Computed values

Crystal & Space group & Method & min. optical phonon freq. at Γ (imag. as negative) [1/cm] \\
\hline
cubic Ta$_{7}$Ni & #200 & SevenNet-0 (machine-learned potential) & 73.11 \\